P63/mmc Zr(0001)/Pbcn MgNb2O6(100) junction; r2SCAN+rVV10 (remark: this method failed a lab check: work of separation); work of separation: 3.50 J m⁻²
R-3m Bi(0001) on P-3m1 PtS2(0001); r2SCAN+rVV10 with HSE06 band edges (remark: this method failed a lab check: a barrier's change between two metals on one substrate); Φ_Bn: 0.27 eV; Φ_Bp: 0.93 eV